Simulation summary

Calculations on an ordered monolayer of the sulfonic acid C6H6O3S (R-SO3H → RSO3* + ½ H2, R = phenyl) on pristine Ni(111) (4.81 molecules per nm², 2 per cell) with BEEF-vdW on rev-vdW-DF2 geometries (remark: not checked against measurements; uncertain by about 0.2 μB) yield a FM slab spin moment difference, coated minus uncoated of 0.2 μB per molecule.

Calculations on an ordered monolayer of the carboxylic acid C12H22O2 (R-COOH → RCOO* + ½ H2, R = undec-10-enyl) on bare Co(0001) (5.44 molecules per nm², 2 per cell) with BEEF-vdW on rev-vdW-DF2 geometries (remark: not checked against measurements; uncertain by about 0.2 μB) yield a FM slab spin moment difference, coated minus uncoated of 0.0 μB per molecule.